* tetragonal ordered In₀.₂₅Ga₀.₇₅Sb (space group P-42₁m): r²SCAN+rVV10 computed E_g (direct) 0.37 eV; vs experiment: In0.25Ga0.75Sb (alloy, F-43m): band gap = 0.5 eV (polycrystal, 300 K, electrical and optical)
* Cd3IrO6 (space group R-3c): HSE computed E_g (direct) 1.83 eV
* monoclinic cobalt metaborate (CoB₂O₄) (space group C2/c): r²SCAN+U computed E_g (direct) 3.18 eV
* KLaTe2 (space group R-3m): SCAN computed E_g (direct) 2.47 eV, computed band gap in the presence of spin-orbit coupling 1.71 eV